Simulation summary

1. InFeGaF6 [C2], spins 90° spiral: HISS net magnetic moment 0.0 μB per atom
2. Mo3Pt3Co2 [Pmm2], on the lattice of Mo3Ru3Co2: r2SCAN net magnetic moment 0.4 μB per atom
3. manganese fluorotitanate (MnTiF6) [P-1], -3% biaxial strain in the (010) plane, other dimensions held: HSE06 net magnetic moment 0.0 μB per atom
4. MoNi7 [Fm-3m], -1.5% biaxial strain in the (001) plane: r2SCAN net magnetic moment 0.3 μB per atom